First-principles data

Formula; Symmetry; Case; Theory; Result; expt.
Mn1 Te2; Pa-3, #205; keeping the RuTe2 lattice; DFT-PBE; "mean nearest-neighbour distance 2.659 angstrom; mean bond length between the Mn site and its 6 nearest neighbours 2.659 angstrom"; -
Au2AgIn; Pmm2; +3.6% shear strain between [001] and [100]; DFT-PBEsol; "mean nearest-neighbour distance 2.842 angstrom; minimum first-shell distance around Ag 2.839 angstrom; longest Ag bond length in the first coordination shell 2.968 angstrom"; -
Ag2 Au1 Sn1; Pmm2, #25; keeping the Ag2CuSn lattice; DFT-PBEsol; "mean nearest-neighbour distance 2.842 angstrom; mean bond length between the Au site and its 12 nearest neighbours 2.875 angstrom"; -
Al1 Ga1 N2; P4/mmm, #123; +1% strain along [110], no Poisson relaxation; DFT-PBEsol; "mean nearest-neighbour distance 2.070 angstrom; minimum first-shell distance around Al 2.070 angstrom; longest Al bond length in the first coordination shell 2.091 angstrom"; -
Ca1 F2; Fm-3m, #225; +1% strain along [001], no Poisson relaxation; DFT-PBE; "mean nearest-neighbour distance 2.396 angstrom; minimum first-shell distance around Ca 2.396 angstrom; longest Ca bond length in the first coordination shell 2.396 angstrom"; -
fcc Ni; -; -; DFT-PBEsol; "mean nearest-neighbour distance 2.448 angstrom; lattice parameter a 3.461 angstrom; mean bond length between the Ni site and its 12 nearest neighbours 2.448 angstrom"; a = 3.524 Å (fcc, 298 K)
In1 Li1 O2; P3m1, #156; keeping the LiGaO2 lattice; DFT-PBE; "mean nearest-neighbour distance 1.879 angstrom; mean bond length between the In site and its 4 nearest neighbours 2.029 angstrom"; -
O6 Sn5 Zn1; Pmm2, #25; +2% strain along [010], no Poisson relaxation; r2SCAN+D3(BJ); "mean nearest-neighbour distance 2.146 angstrom; minimum first-shell distance around Zn 1.977 angstrom; longest Zn bond length in the first coordination shell 2.036 angstrom"; -
Al1 Rh1 Ru1 Ta1; P4mm, #99; keeping the TaRuCoAl lattice; DFT-PBEsol; "mean nearest-neighbour distance 2.588 angstrom; mean bond length between the Rh site and its 14 nearest neighbours 2.784 angstrom"; -
Pd1 Si2 Ti1; Pmc21, #26; +3% biaxial strain parallel to (001), zero out-of-plane strain; DFT-PBEsol; "mean nearest-neighbour distance 2.501 angstrom; minimum first-shell distance around Si 2.494 angstrom; longest Si bond length in the first coordination shell 2.895 angstrom"; -
Cl6 Cs4 Pb1; R-3c, #167; -2.4% biaxial strain parallel to (11-20), zero out-of-plane strain; DFT-PBE; "mean nearest-neighbour distance 3.125 angstrom; minimum first-shell distance around Pb 2.905 angstrom; longest Pb bond length in the first coordination shell 2.917 angstrom"; -
B1 NbC; -; -2.4% biaxial strain parallel to (001), zero out-of-plane strain; DFT-PBEsol; "mean nearest-neighbour distance 2.168 angstrom; minimum first-shell distance around C 2.168 angstrom; longest C bond length in the first coordination shell 2.221 angstrom"; -
Se1 Sn1; -; ultrathin sheet; DFT-PBEsol; "mean nearest-neighbour distance 2.692 angstrom; out-of-plane distance between the outermost atoms 2.697 angstrom; lattice parameter a 4.236 angstrom; cell length b 4.238 angstrom; mean bond length between the Sn site and its 5 nearest neighbours 2.935 angstrom"; -
Al1 N3 Sc1 Y1; P3m1, #156; +1.6% strain along [1-100], no Poisson relaxation; DFT-PBE; "mean nearest-neighbour distance 2.235 angstrom; minimum first-shell distance around Y 2.369 angstrom; longest Y bond length in the first coordination shell 2.376 angstrom"; -
wurtzite GaN; P63mc, #186; applied [1-100]–[0001] shear of +3%; DFT-PBEsol; "mean nearest-neighbour distance 1.941 angstrom; minimum first-shell distance around Ga 1.940 angstrom; longest Ga bond length in the first coordination shell 1.953 angstrom"; -
Ga1 N2 Y1; R-3m, #166; keeping the YInN2 lattice; DFT-PBEsol; "mean nearest-neighbour distance 2.350 angstrom; mean bond length between the Ga site and its 6 nearest neighbours 2.325 angstrom"; -